Computed values

PBEsol on rescaled r2SCAN geometries predicts that a free-standing 0.48 nm diameter [100] nanowire of RhAl (space group Pm-3m) (4 atoms per repeat, as Al2Rh2) (remark: not checked against measurements) has an energy per atom relative to the bulk crystal at 0 K of 1.823 eV per atom and an excess energy per unit nominal surface area at 0 K of 2.64 J/m^2.
PBEsol on rescaled r2SCAN geometries gives a free-standing 0.56 nm diameter [001] nanowire of TiSi2 (space group Fddd) (with a the shortest axis and c the longest, 15 atoms per repeat, as Ti5Si10) (remark: not checked against measurements; partly reconstructed from the ideal cut) an energy per atom relative to the bulk crystal at 0 K of 1.203 eV per atom and an excess energy per unit nominal surface area at 0 K of 1.95 J/m^2.
PBEsol on rescaled r2SCAN geometries predicts that a suspended (111)-oriented film, 0.71 nm in thickness, of Au (space group Fm-3m) (3 monolayers) (remark: not checked against measurements) has an energy per atom relative to the bulk crystal at 0 K of 0.298 eV per atom and an excess energy per unit nominal surface area at 0 K of 0.99 J/m^2.
PBEsol on rescaled r2SCAN geometries predicts that a freestanding [111]-oriented nanowire, 0.92 nm in diameter, of Ir (space group Fm-3m) (periodic cell containing 31 atoms) (remark: not checked against measurements) has an energy per atom relative to the bulk crystal at 0 K of 1.403 eV per atom and an excess energy per unit nominal surface area at 0 K of 3.65 J/m^2.
RPBE on rescaled r2SCAN geometries predicts that a freestanding [111]-oriented nanowire, 1.73 nm in diameter, of Nb (space group Im-3m) (periodic cell containing 37 atoms) (remark: not checked against measurements) has an energy per atom relative to the bulk crystal at 0 K of 0.534 eV per atom and an excess energy per unit nominal surface area at 0 K of 2.00 J/m^2.
r2SCAN predicts that a freestanding [110]-oriented nanowire, 0.87 nm in diameter, of CoSi2 (space group Fm-3m) (modeled as a periodic Co6Si12 cell of 18 atoms) (remark: not checked against measurements) has an energy per atom relative to the bulk crystal at 0 K of 0.809 eV per atom and an excess energy per unit nominal surface area at 0 K of 2.26 J/m^2.
r2SCAN predicts that a suspended (0001)-oriented film, 1.01 nm in thickness, of TaN (space group P-6m2) (7 atomic planes thick, tantalum outermost on each side) (remark: not checked against measurements; magnetic here, unlike the bulk, perhaps spuriously) has a formation energy per atom relative to the bulk compound at 0 K (chemical potential of excess atoms taken from tantalum metal) of 0.445 eV per atom and an excess energy per unit nominal surface area at 0 K with metallic tantalum as the reference for surplus atoms of 3.34 J/m^2.
RPBE on rescaled r2SCAN geometries predicts that a freestanding [110]-oriented nanowire, 1.2 nm in diameter, of RuAl (space group Pm-3m) (modeled as a periodic Al18Ru18 cell of 36 atoms) (remark: not checked against measurements) has an energy per atom relative to the bulk crystal at 0 K of 0.676 eV per atom and an excess energy per unit nominal surface area at 0 K of 2.39 J/m^2.